Crystal & Case & Method & Remark & Result \\
\hline
Cu2O(100) with 5.6 bridging OH per nm² (a model of copper's native oxide) & H2O adsorbed on a full inhibitor layer of aniline (bound by aniline + OH* → C6H6N* + H2O; 4.2 per nm²), 1.43 nm² cell, gas at 10 Pa & transition-state theory on r2SCAN+rVV10 & this method missed its lab check on layers' densities and losses & log10(θ) at adsorption-desorption equilibrium for the intact molecule, 250 °C, reactions ignored -7.9 \\
Te–Te pair (neutral atoms, isolated) & lowest electronic state found, spin-unrestricted & scalar-relativistic r2SCAN & - & net number of unpaired spins at a separation of 0.8 Å 2; net number of unpaired spins at a separation of 0.9 Å 2; net number of unpaired spins at a separation of 1 Å 2; net number of unpaired spins at a separation of 1.1 Å 2; net number of unpaired spins at a separation of 1.2 Å 2; net number of unpaired spins at a separation of 1.3 Å 2 \\
amorphous In-Ga-Zn oxide (In:Ga:Zn = 2:1:1) & O atom (bonded to 1 In and 2 Zn; 2.75 Å from the defect) at interstitial H (charge -1; as H on metal; nearest metals In at 1.8 Å, Zn at 2.0 Å, In at 2.8 Å, In at 2.9 Å and Ga at 2.9 Å) & LAK on r2SCAN geometries & such values missed their lab check; a learned potential made the glass; usually not the lowest form at this charge & ¹⁷O NMR quadrupolar coupling parameter C_Q 2.86 MHz \\
homolytic cleavage of the Cu–Br bond in gaseous CuBr & - & PBE0-D3(BJ)//ωB97X-D3(BJ) & not checked against measurements; includes a large, rough spin-orbit shift & 0 K bond dissociation energy 3.20 eV \\